Calculated properties

1. monoclinic Ge₂O₅Sr [No. 15]: DD-r2SCANH calculated widest gap near the Fermi level 5.797 eV, calculated gap between filled and empty levels 5.797 eV